Simulation summary

Formula & Symmetry & Case & Method & Remark & Result \\
\hline
Cr4FeNb5 & No. 123 & - & HSE06 & - & electronic DOS in a window of about ±0.2 eV centered on the Fermi energy 0.746 states/eV per atom; spin polarization near the Fermi level -42.29 %; largest on-site spin moment 2.403 μB \\
Ag8Rh (100) & No. 139 & 8.5 Å slab & HSE06 & doubtful & electronic DOS in a window of about ±0.2 eV centered on the Fermi energy 0.222 states/eV per atom \\
Al5IrNi2Rh2 & No. 160 & - & PBEsol & - & electronic DOS in a window of about ±0.2 eV centered on the Fermi energy 0.439 states/eV per atom \\
S2Sc6SeTe3 (010) & No. 12 & 17.4 Å slab & v2-sregTM & - & electronic DOS in a window of about ±0.2 eV centered on the Fermi energy 0.663 states/eV per atom \\